Simulation summary

## scheelite-type potassium periodate
r²SCAN results
energy above the convex hull: 78 meV atom⁻¹
E_coh: 3.00 eV/atom
ρ: 3.71 g cm⁻³
formation energy per atom including spin-orbit coupling: -0.742 eV/atom
experimental value: density = 3.618 g/cm³ (tetragonal, 288 K), formation enthalpy = -467.2 kJ/mol (298 K)